Compound & Space group & Theory & Mass density [g/cm^3] & Energy relative to competing phases [meV per atom] & Atomisation energy per atom [eV/atom] & Density of states at the Fermi level [per eV per atom] \\
\hline
tetragonal Ag12Te & P4/nmm & r2SCAN+rVV10 & 9.84 & 33 & 3.10 & 0.32 \\
cubic Fe6AlSi & Fm-3m & r²SCAN & 6.84 & 15 & 4.72 & 0.41 \\